Simulation summary

Formula	Space group	Case	Method	Remark	Result
MoWN$_2$	Pnnm, orthorhombic	-	PBE+rVV10L	doubtful: it includes the strain energy of another functional's geometry	heat of formation -0.41 eV/atom
(110)-oriented Al$_2$CoRh surface	P4/mmm, tetragonal	4.2 Å slab	WC	-	average DOS within approximately ±0.2 eV of the Fermi level 1.000 states/eV per atom; spin polarization near the Fermi level -41.78 %; largest single-site spin moment (m$_{max}$) 0.781 μB
LiTaO$_3$ (lithium tantalate)	Cmcm, orthorhombic	(010) surface, 7.5 Å slab	PW91	-	work function φ 5.38 eV
CuCa$_2$	Pnma, orthorhombic	-	r²SCAN	-	average DOS within approximately ±0.4 eV of the Fermi level 0.718 states/eV per atom
MoNbCN	P6$_3$mc, hexagonal	B on the C site, 1 of 8 replaced	PET-OMat-S (machine-learned potential)	-	energy of substitution 0.48 eV
(110)-oriented Al$_2$RhRu surface	P4/mmm, tetragonal	10.5 Å slab	r²SCAN	doubtful: it includes the strain energy of another functional's geometry	E$_{surf}$ 2.38 J/m^2
ZnIn$_2$Se$_4$ (zinc indium selenide)	I$\bar{4}$, tetragonal	neutral In vacancy (site 1 of 2), 35-atom host supercell, chemical potentials taken from the elemental phases	GGA-PBEsol	-	formation energy E$_f$ 3.82 eV
Bi2BrI5	Cm	sheet, 1 layer	PBE+D3(BJ)	doubtful	VBM depth below vacuum 6.55 eV
(110)-oriented InScYN$_3$ surface	I4mm, tetragonal	4.7 Å slab	GGA-PBEsol	-	electron affinity χ 3.00 eV
(11$\bar{2}$0)-oriented WHfN$_2$ surface	P$\bar{6}$m2, hexagonal	4.4 Å slab	revPBE	-	work function φ 3.50 eV
NaBi	P4/mmm	(110) surface, 4.9 Å film	GGA-PBE	-	average nearest-neighbour interatomic distance 3.228 Å; separation of the film's two opposite outermost atomic planes 2.645 Å; shortest interatomic distance 3.114 Å
cubic barium tin oxide	-	In on the Sn site, 1 of 8 replaced	LAK	doubtful: it includes the strain energy of another functional's geometry	energy of substitution 1.92 eV